Calculated properties

Task: estimate the r²SCAN on r²SCAN+rVV10 geometries result for an O atom (in C6H15O3Si; bonded to C and Si) of reacted Si(OEt)4 (split into C6H15O3Si (on Hf and O) and C2H5O (on Hf)) on bare monoclinic HfO2(001) (coverage 0.95 per nm²) (remark: the surface is metastable, as it has a lower form; other products may be lower).
Answer: net Bader charge of the oxygen atom in the ground state -1.39 e, Bader charge of O with the core hole (hole charge included) -0.79 e and extra electrons in the adsorbate's Bader volumes with the core hole relative to the ground state (overestimate of charge transfer) 0.14